Computed values

According to PET-OMAD-S (machine-learned potential), Ti$_3$TaNb$_2$GeSi$_2$ [Ima2, No. 46] has a shear modulus (VRH average) of 77.46 GPa, a Young's modulus (Voigt–Reuss–Hill average) of 200.7 GPa, a maximum phonon frequency at Γ (simulation cell) of 410.9 cm-1, an energy difference ΔE with respect to the Amm2 ordered configuration of 0.112 meV atom⁻¹, a ν$_{VRH}$ of 0.295 and a polycrystalline longitudinal sound velocity of 5.962 km s⁻¹. According to r2SCAN-L, TaW$_5$Mo$_4$ [P4/mmm, No. 123] (+1.5% biaxial strain in the (001) plane) (remark: doubtful) has an electronic density of states near the Fermi level (within about 0.2 eV) of 0.544 states/eV per atom. At the PBEsol level, CrFe$_3$ [P4/mmm, No. 123] shows an electronic density of states near the Fermi level (within about 0.2 eV) of 1.010 states/eV per atom, a mean Fermi velocity ⟨v$_F$⟩ of 2.251 10⁵ m/s, a spin polarization near the Fermi level of 33.76 %, a largest atomic spin magnetic moment of 2.478 Bohr magnetons and a relative total energy (R$\bar{3}$m phase taken as zero) of -3.18 meV atom⁻¹. At the PBEsol level, Ti$_4$ZrFe$_5$ [P4/mmm, No. 123] shows an elastic stiffness constant C$_{33}$ of 375.6 GPa, an elastic stiffness constant C$_{44}$ of 65.34 GPa, a ν$_{VRH}$ of 0.309, a polycrystalline longitudinal sound velocity of 6.649 km s⁻¹, a polycrystalline transverse sound velocity of 3.494 km s⁻¹ and a θ$_D$ from elastic constants of 495.2 K. At the HSE06 level, GaIn2N3 [Amm2] shows a theoretical direct gap E$_g$,dir of 1.183 eV. At the LDA level, a sheet of Ge3TeSeS4 (remark: doubtful: the gap is so narrow that the bands may be crossed or inverted) shows a theoretical VBM–CBM gap of 0.0 eV. At the TASK level, CuNCO [Cm, No. 8] (+3.6% uniaxial strain along [010], other dimensions held) (remark: doubtful) shows a CBM effective mass of 2.23 m₀. According to HSEsol, Sn$_2$MnTe$_2$F$_2$ [P$\bar{4}$m2, No. 115] has a largest atomic spin magnetic moment of 4.396 Bohr magnetons. According to HSE06, Cd$_3$Hg$_2$S$_4$Se [I$\bar{4}$m2, No. 119] has a theoretical VBM–CBM gap of 1.0 eV. According to HSE06, RhCo$_2$Ir$_2$Al$_5$ [P4/mmm, No. 123] has a theoretical VBM–CBM gap of 0.0 eV. At the MACE-MPA-0 (machine-learned potential) level, Ti$_3$Pt$_3$Si$_2$Ge [P$\bar{6}$, No. 174] shows a shear modulus (VRH average) of 67.18 GPa, a Young's modulus (Voigt–Reuss–Hill average) of 177.2 GPa, an elastic stiffness constant C$_{11}$ of 239.9 GPa, an elastic stiffness constant C$_{12}$ of 104.2 GPa, an elastic stiffness constant C$_{13}$ of 142.2 GPa and an elastic stiffness constant C$_{33}$ of 212.9 GPa. At the PBEsol level, CdHg$_3$S$_4$ [P$\bar{4}$3m, No. 215] (on the lattice of MgHg3S4) shows a bulk elastic modulus of 68 GPa. At the HISS+SOC level, NaNbS$_2$ [P$\bar{6}$m2, No. 187] shows a theoretical direct gap E$_g$,dir of 1.764 eV. At the r2SCAN level, Fe$_2$Ni$_9$Sn [P4/mmm, No. 123] shows a cell volume per atom of 11 Å3/atom. At the PBEsol level, Au2ZnSiSe4 [Pmn21] (-1% uniaxial strain along [001]) shows a cell volume per atom of 23 Å3/atom. According to TASK, YTaN$_2$O [P4mm, No. 99] (at 10 GPa) has a hole effective mass m$_h$* harmonically averaged over directions of 0.557 m₀.